Simulation summary

| compound | space group | system | method | result |
|---|---|---|---|---|
| (010) ZrVSe4 surface | #7 | 12.6-Å-thick slab | r²SCAN | magnetic moment 0.2 μB/atom |
| ordered ScTa0.5Nb0.5O4 | #5 | - | r²SCAN | E_mix (ref. ScTaO4 and ScNbO4, both C2/c) 0.317 meV atom⁻¹ |